Calculated properties

In4GaPAs4 [I-4m2, No. 119], (1 0 0) facet, 8.4 Å film by HSE06 => EA 3.71 eV
C15 ZrV2 [Fd-3m], Mn substituting for V, 1 in 16 by PBEsol (remark: doubtful) => density of states N(E) averaged over approximately E_F ± 0.4 eV 1.529 states/eV per atom
ZrTiSi2 [Pmn2_1, No. 31], (0 1 0) facet, 6.8 Å film by PBEsol => work function φ 2.74 eV
rhombohedral boron nitride, two-dimensional (2D) nanosheet, 1 layer by vdW-DF2 => hole effective mass m_h* harmonically averaged over directions 0.695 mₑ